| Crystal | Case | Method | Remark | Result |
|---|---|---|---|---|
| clean W(110) | reaction Mo(PhEt)2 → C16H19Mo* + H* (by C-H scission; Mo(PhEt)2 = bis(ethylbenzene)molybdenum) at a full inhibitor layer of 3-hexyne (bound by hexyne → C6H9* + ½ H2; 3.4 per nm²), less one molecule per cell,, 1.48 nm² cell, gas at 10 Pa | transition-state theory on optB88-vdW//r2SCAN+rVV10 | not checked against measurements; with estimated vibrations | Arrhenius activation energy at 250 °C, relative to the adsorbed state 0.66 eV; log k (base 10, k in s⁻¹) for the surface reaction from the adsorbed state at 250 °C 5.3; log kb (base 10, backward reaction, s⁻¹) at 250 °C 4.3 |
| a-SiO2 slab with 4.1 surface OH per nm² | reaction O-H* + MoO2Cl2 → O-MoO2Cl* + HCl at a full inhibitor layer of butanoic acid (bound by nPrCOOH + OH* → C4H7O2* + H2O; 3.4 per nm²), less one molecule per cell,, 1.45 nm² cell, gas at 10 Pa | transition-state theory on ωB97M-V//r2SCAN+rVV10 | not checked against measurements; one patch of a glass that a learned potential made; the slab has a lower form; with estimated vibrations | Arrhenius activation energy at 400 °C, relative to the adsorbed state 0.48 eV; log k (base 10, k in s⁻¹) for the surface reaction from the adsorbed state at 400 °C 9.6; log kb (base 10, backward reaction, s⁻¹) at 400 °C 10.9; log10 γ (γ = reaction probability per collision) at 400 °C -2.6 |
| a-TiO2 slab with 4.1 surface OH per nm² | reaction O-H* + TiCl4 → O-TiCl3* + HCl, 1.46 nm² cell, gas at 10 Pa | transition-state theory on ωB97M-V//r2SCAN+rVV10 | r2SCAN+rVV10 missed its lab check on sticking probabilities; a higher saddle may lie on the way; one patch of a glass that a learned potential made; the adsorbed molecule has a nearly broken bond | Arrhenius activation energy at 250 °C, relative to the adsorbed state 0.47 eV; log k (base 10, k in s⁻¹) for the surface reaction from the adsorbed state at 250 °C 8.6 |
| clean Mo(110) | reaction MoO2(acac)2 → C10H13MoO6* + H* (by C-H scission; MoO2(acac)2 = bis(acetylacetonato)dioxomolybdenum) at a full inhibitor layer of butanethiol (bound by BuSH → C4H9S* + ½ H2; 5.9 per nm²), 1.54 nm² cell, gas at 10 Pa | transition-state theory on rev-vdW-DF2//r2SCAN+rVV10 | not checked against measurements; from a constrained structure, not a true saddle; the inhibitors move aside, over an unknown barrier; with estimated vibrations | Arrhenius activation energy at 250 °C, relative to the adsorbed state 4.94 eV; log k (base 10, k in s⁻¹) for the surface reaction from the adsorbed state at 250 °C -38.1; log10 γ (γ = reaction probability per collision) at 250 °C -51.1 |
| bare TiN(100) slab | reaction Ru(EtCp)(dmpd) → Ru(EtCp)* + dmpd* (Ru(EtCp)(dmpd) = (2,4-dimethylpentadienyl)(ethylcyclopentadienyl)ruthenium), 1.16 nm² cell, gas at 10 Pa | transition-state theory on rev-vdW-DF2//r2SCAN+rVV10 | this method missed its lab check on sticking probabilities; a higher saddle may lie on the way; crowded by its periodic images | Arrhenius activation energy at 250 °C, relative to the adsorbed state 1.29 eV; log k (base 10, k in s⁻¹) for the surface reaction from the adsorbed state at 250 °C 0.1; log kb (base 10, backward reaction, s⁻¹) at 250 °C 1.4; log10 of the one-way (forward) rate per site in s⁻¹ at 250 °C, with no reverse reaction -5.3 |
| (0001)-oriented β-Si3N4 surface exposing 6.0 Si-H sites/nm² and 6.0 NH sites/nm² | reaction Si-H* + HfCl4 → Si-Cl* + HfHCl3, 1.50 nm² cell, gas at 10 Pa | transition-state theory on optB88-vdW//r2SCAN+rVV10 | r2SCAN+rVV10 missed its lab check on sticking probabilities | Arrhenius activation energy at 250 °C, relative to the adsorbed state 1.65 eV; log k (base 10, k in s⁻¹) for the surface reaction from the adsorbed state at 250 °C -4.5; log kb (base 10, backward reaction, s⁻¹) at 250 °C 5.6; log10 γ (γ = reaction probability per collision) at 250 °C -14.8 |
| a-HfO2 slab with 6.7 surface OH per nm² | reaction O-H* + Hf(MeCp)2Me2 → O-Hf(MeCp)2Me* + CH4 (Hf(MeCp)2Me2 = dimethylbis(methylcyclopentadienyl)hafnium) at a full inhibitor layer of butanethiol (bound by BuSH + OH* → C4H9S* + H2O; 3.3 per nm²), less one molecule per cell,, 1.19 nm² cell, gas at 10 Pa | transition-state theory on r2SCAN+rVV10 | not checked against measurements; one patch of a glass that a learned potential made; with estimated vibrations | Arrhenius activation energy at 250 °C, relative to the adsorbed state 0.34 eV; log10 of the attempt frequency for reaction from the adsorbed state in s⁻¹ at 250 °C 11.7; log k (base 10, k in s⁻¹) for the surface reaction from the adsorbed state at 250 °C 8.4; log kb (base 10, backward reaction, s⁻¹) at 250 °C -10.3; log10 γ (γ = reaction probability per collision) at 250 °C -2.6 |
| clean Ru(0001) | reaction HfCl4 → HfCl3* + Cl* at a full inhibitor layer of diethyl sulfide (bound by Et2S → C2H5S* + C2H5*; 2.5 per nm²), 1.57 nm² cell, gas at 10 Pa | transition-state theory on optB88-vdW//r2SCAN+rVV10 | not checked against measurements; the inhibitors move aside, over an unknown barrier; with estimated vibrations | Arrhenius activation energy at 250 °C, relative to the adsorbed state 0.75 eV; log k (base 10, k in s⁻¹) for the surface reaction from the adsorbed state at 250 °C 5.8; log kb (base 10, backward reaction, s⁻¹) at 250 °C 12.1; log10 of the one-way (forward) rate per site in s⁻¹ at 250 °C, with no reverse reaction 4.1 |
| a-Al2O3 slab with 7.2 surface OH per nm² | reaction [C6H5S]* + Mo(CO)6 → [C6H5S]Mo(CO)5* + CO at a full inhibitor layer of benzenethiol (bound by PhSH + OH* → C6H5S* + H2O; 2.7 per nm²), 1.11 nm² cell, gas at 10 Pa | transition-state theory on rev-vdW-DF2//r2SCAN+rVV10 | not checked against measurements; from a constrained structure, not a true saddle; one patch of a glass that a learned potential made; the slab has a lower form; with estimated vibrations | Arrhenius activation energy at 250 °C, relative to the adsorbed state 1.37 eV; log k (base 10, k in s⁻¹) for the surface reaction from the adsorbed state at 250 °C -0.9; log kb (base 10, backward reaction, s⁻¹) at 250 °C 6.4; log10 γ (γ = reaction probability per collision) at 250 °C -11.2 |
| bare (100)-oriented Si surface reconstructed into a p(2×2) pattern of tilted dimers | reaction SiCl4 → SiCl3* + Cl*, 1.18 nm² cell, gas at 10 Pa | transition-state theory on rev-vdW-DF2//r2SCAN+rVV10 | this method missed its lab check on sticking probabilities; a lower path may exist; the path was followed in a higher electronic state; with estimated vibrations | Arrhenius activation energy at 250 °C, relative to the adsorbed state 0.34 eV; log k (base 10, k in s⁻¹) for the surface reaction from the adsorbed state at 250 °C 9.3; log kb (base 10, backward reaction, s⁻¹) at 250 °C -6.5; log10 γ (γ = reaction probability per collision) at 250 °C -3.2 |
| amorphous WO3 with 4.1 OH/nm² (model of the native oxide on W) | reaction OH* + BuPO3H2 → O2P(OH)Bu* + H2O (BuPO3H2 = butylphosphonic acid), 1.46 nm² cell, gas at 10 Pa | transition-state theory on rev-vdW-DF2//r2SCAN+rVV10 | this method missed its lab check on sticking probabilities; an upper limit; from a constrained structure, not a true saddle; one patch of a glass that a learned potential made; with estimated vibrations | Arrhenius activation energy at 250 °C, relative to the adsorbed state 1.13 eV; log k (base 10, k in s⁻¹) for the surface reaction from the adsorbed state at 250 °C 1.1; log10 γ (γ = reaction probability per collision) at 250 °C -3.7 |
| AlN(0001) with 0.75 ML NH2 + 0.25 ML NH3 on the surface Al atoms | reaction N-H* + Hf(MeCp)2Me(OMe) → N-Hf(MeCp)2(OMe)* + CH4 (Hf(MeCp)2Me(OMe) = methoxo(methyl)bis(methylcyclopentadienyl)hafnium), 1.00 nm² cell, gas at 10 Pa | transition-state theory on optB88-vdW//r2SCAN+rVV10 | r2SCAN+rVV10 missed its lab check on sticking probabilities; an approximate top, which may be no true saddle; the polar slab has an unscreened field; the saddle may be that of another motion | Arrhenius activation energy at 250 °C, relative to the adsorbed state 2.06 eV; log k (base 10, k in s⁻¹) for the surface reaction from the adsorbed state at 250 °C -8.5; log kb (base 10, backward reaction, s⁻¹) at 250 °C -2.8; log10 γ (γ = reaction probability per collision) at 250 °C -17.5 |
| amorphous Ta2O5 with 4.7 OH per nm² | reaction pyridine → C5H5N(H)* (in which the surface's O-H bond parts, with what it took from the surface in brackets), 1.27 nm² cell, gas at 10 Pa | transition-state theory on HSE06-D3(BJ)//r2SCAN+rVV10 | r2SCAN+rVV10 missed its lab check on sticking probabilities; from a constrained structure, not a true saddle; one patch of a glass that a learned potential made; the slab has a lower form; with estimated vibrations | Arrhenius activation energy at 250 °C, relative to the adsorbed state 0.28 eV; log k (base 10, k in s⁻¹) for the surface reaction from the adsorbed state at 250 °C 9.7; log10 of the one-way (forward) rate per site in s⁻¹ at 250 °C, with no reverse reaction 4.4 |
| bare Cu(111) | reaction [C2H3O2]* + Hf(MeCp)2Me(OMe) → Me* + [C2H3O2]Hf(MeCp)2(OMe)* (Hf(MeCp)2Me(OMe) = methoxo(methyl)bis(methylcyclopentadienyl)hafnium) at a full inhibitor layer of acetic acid (bound by AcOH → C2H3O2* + ½ H2; 6.7 per nm²), less one molecule per cell,, 1.48 nm² cell, gas at 10 Pa | transition-state theory on optB88-vdW//r2SCAN+rVV10 | not checked against measurements; an unconfirmed saddle; with estimated vibrations | Arrhenius activation energy at 250 °C, relative to the adsorbed state 1.26 eV; log k (base 10, k in s⁻¹) for the surface reaction from the adsorbed state at 250 °C -0.5; log kb (base 10, backward reaction, s⁻¹) at 250 °C -3.3; log10 γ (γ = reaction probability per collision) at 250 °C -11.8 |
| amorphous MoO3 with 4.1 OH per nm² (a model of molybdenum's native oxide) | reaction C6H6N* + H2O → aniline + OH* at a full inhibitor layer of aniline (bound by aniline + OH* → C6H6N* + H2O; 2.7 per nm²), 1.46 nm² cell, gas at 10 Pa | transition-state theory on rev-vdW-DF2//r2SCAN+rVV10 | r2SCAN+rVV10 missed its lab check on layers' densities and losses; from a constrained structure, not a true saddle; one patch of a glass that a learned potential made; with estimated vibrations | Arrhenius activation energy at 250 °C, relative to the adsorbed state 0.60 eV; log k (base 10, k in s⁻¹) for the surface reaction from the adsorbed state at 250 °C 9.3; log10 γ (γ = reaction probability per collision) at 250 °C -3.8 |
| bare TiSi2 (C54) (001) | reaction Ru(tmm)(CO)3 → Ru(tmm)(CO)2* + CO* (Ru(tmm)(CO)3 = tricarbonyl(trimethylenemethane)ruthenium) at a full inhibitor layer of 3-hexyne (bound by hexyne → C6H9* + H*; 2.6 per nm²), 1.57 nm² cell, gas at 10 Pa | transition-state theory on optB88-vdW//r2SCAN+rVV10 | not checked against measurements; an unconfirmed saddle; the slab has a lower form; with estimated vibrations | Arrhenius activation energy at 250 °C, relative to the adsorbed state 1.47 eV; log k (base 10, k in s⁻¹) for the surface reaction from the adsorbed state at 250 °C -2.8; log kb (base 10, backward reaction, s⁻¹) at 250 °C 4.9; log10 of the one-way (forward) rate per site in s⁻¹ at 250 °C, with no reverse reaction -11.1 |
| Ge(100)-2×1:H, with a single H on every dimer atom | reaction Ge-H* + SiH4 → Ge-SiH3* + H2, 1.28 nm² cell, gas at 10 Pa | transition-state theory on r2SCAN+rVV10 | this method missed its lab check on sticking probabilities; other bonds change too | Arrhenius activation energy at 250 °C, relative to the adsorbed state 1.80 eV; log10 of the attempt frequency for reaction from the adsorbed state in s⁻¹ at 250 °C 11.8; log k (base 10, k in s⁻¹) for the surface reaction from the adsorbed state at 250 °C -5.5; log kb (base 10, backward reaction, s⁻¹) at 250 °C -9.6; log10 γ (γ = reaction probability per collision) at 250 °C -18.4 |
| amorphous Si2N2O with 1.7 NH2, 3.4 OH and 3.4 NH per nm² | reaction N-H* + Ge2H6 → N-GeH3* + GeH4, 1.18 nm² cell, gas at 10 Pa | transition-state theory on ωB97M-V//r2SCAN+rVV10 | r2SCAN+rVV10 missed its lab check on sticking probabilities; a higher saddle may lie on the way; an approximate top, which may be no true saddle; its edge-sharing tetrahedra may be unusually reactive; one patch of a glass that a learned potential made; the slab has a lower form; with estimated vibrations | Arrhenius activation energy at 250 °C, relative to the adsorbed state 1.74 eV; log k (base 10, k in s⁻¹) for the surface reaction from the adsorbed state at 250 °C -5.0; log kb (base 10, backward reaction, s⁻¹) at 250 °C -1.1; log10 γ (γ = reaction probability per collision) at 250 °C -16.6 |